First-principles data

MGGAC gives the (0001) surface of AgSnCl3 in R-3 (12.0 Å film) an electron affinity (EA) of 3.46 eV.
r2SCAN+SOC predicts that the (100) surface of BaAg2SiS2Te2 in C2 (7.1 Å film) (remark: doubtful: it includes the strain energy of another functional's geometry) has an E<sub>surf</sub> of 0.24 J m-2.
DD-RSH-CAM gives WMo<sub>3</sub>Se<sub>6</sub>Te<sub>2</sub> in P-6m2, #187 a theoretical maximum gap around the Fermi energy of 0.993 eV and a theoretical E<sub>LUMO</sub> − E<sub>HOMO</sub> of 0.993 eV.
hybrid DFT (HSE06) gives Ta<sub>5</sub>Rh in Cmmm, #65 a DOS near E<sub>F</sub> (about ±0.2 eV) of 0.556 states/eV per atom.
DFT (r2SCAN) predicts that BeZnTe<sub>2</sub> in Pmc2<sub>1</sub>, #26 has a volume per atom of 25.3 Å3/atom.
r2SCAN+D3(BJ) predicts that Cu<sub>4</sub>Ge<sub>2</sub>Te<sub>3</sub>Se<sub>3</sub> in P1, #1 (remark: doubtful: it includes the strain energy of another functional's geometry) has an enthalpy of mixing ΔH<sub>mix</sub> from the Cmc21 end members Cu<sub>2</sub>GeSe<sub>3</sub> and Cu<sub>2</sub>GeTe<sub>3</sub> of 5.126 meV per atom.
DFT-PBEsol gives the (11-20) surface of MgSn2As2 in R-3m (6.1 Å film) an electron affinity (EA) of 3.94 eV.
hybrid DFT (HSE06) predicts that a neutral silicon-on-titanium antisite (site 1 of 2) in Ti<sub>2</sub>VSi<sub>3</sub> in Amm2, #38 (36-atom cell, μ<sub>i</sub> = μ<sub>i</sub>(pure element)) (remark: doubtful: it includes the strain energy of another functional's geometry) has a defect formation enthalpy ΔH<sub>f</sub> of 0.87 eV.
OFR2 gives a neutral indium-on-hafnium antisite in Hf<sub>6</sub>InN in R-3, #148 (supercell size: 32 atoms) a DOS near E<sub>F</sub> (about ±0.4 eV) of 0.780 states/eV per atom.
DFT-PBEsol predicts that Pd substituting for Cu in Cu2Al3 in P-3m1 (1 in 12) has a DOS near E<sub>F</sub> (about ±0.4 eV) of 0.265 states/eV per atom.
DFT (LDA) gives In substituting for V in CaV2O6 in C2/m (1 in 6) (remark: doubtful: it includes the strain energy of another functional's geometry) a substitutional energy of 9.06 eV.
SG4 gives Ta<sub>4</sub>W<sub>3</sub>Mo<sub>4</sub>(110) in C2/m, #12 (8.9 Å thick layer) a work function of 4.43 eV.
r2SCAN+rVV10 gives a neutral aluminum vacancy in ordered In<sub>0.5</sub>Al<sub>0.5</sub>S in Pnma, #62 (supercell size: 32 atoms) a net spin magnetization integrated over the cell of 1 Bohr magnetons and a largest on-site spin moment of 0.116 Bohr magnetons.
DFT (LDA) gives tin at the aluminum position (14-fold site) in FeAl<sub>2</sub> in Fd-3m, #227 (1 of 16 replaced) a DOS near E<sub>F</sub> (about ±0.4 eV) of 0.667 states/eV per atom, a net spin magnetization integrated over the cell of 0.004 Bohr magnetons and a largest on-site spin moment of 0.013 Bohr magnetons.
MACE-MPA-0+D3(BJ) (machine-learned potential) predicts that Ca substituting for Sn in 1T-SnSe2 in P-3m1 (1 in 9) has a substitutional energy of -1.55 eV.
hybrid DFT (HSE06) gives C substituting for Si in Ti5Si3 in P63/mcm (5.56% C) a DOS near E<sub>F</sub> (about ±0.4 eV) of 0.415 states/eV per atom.
DFT (r2SCAN) gives the (100) surface of CoPt2Ni in I4/mmm (3.8 Å film) a mean nearest-neighbor separation of 2.543 Å, a vertical distance between the film's topmost and bottommost nuclei of 1.864 Å and a smallest interatomic separation of 2.525 Å.
PET-MAD-S 1.6+D3(BJ) (machine-learned potential) predicts that an isolated sheet of Zr<sub>2</sub>TiS<sub>6</sub> in C2/m, #12 (number of layers: 1) has a cleavage energy of 0.39 J m-2.
vdW-DF2 gives MgMnF4 in C2/c a largest on-site spin moment of 4.568 Bohr magnetons.
r2SCAN+SOC predicts that gold at the palladium position (11-fold site) in BaPd<sub>4</sub>B in Pnma, #62 (1 of 16 replaced) (remark: doubtful: it includes the strain energy of another functional's geometry) has a substitutional energy of 0.08 eV.
DFT (r2SCAN) gives the (001) surface of PuSb in Fm-3m (6.1 Å film) a net magnetization of 2.50 Bohr magnetons per atom.
HLE17 gives scandium at the yttrium position in YIrGa in Pnma, #62 (1 of 8 replaced) a DOS near E<sub>F</sub> (about ±0.4 eV) of 0.600 states/eV per atom.
DFT (r2SCAN) predicts that aluminum at the iron position in YFeIrSi<sub>2</sub> in I-4m2, #119 (1 of 5 replaced) has a lattice parameter a of 4.012 Å, a unit-cell parameter c of 9.838 Å, an average distance from the dopant site to its 4 nearest neighbors of 2.508 Å and a change in cell volume per atom of 1.185 %.
MACE-MPA-0 (machine-learned potential) gives scandium at the niobium position in NbS in P3m1, #156 (1 of 18 replaced) a substitutional energy of -1.65 eV.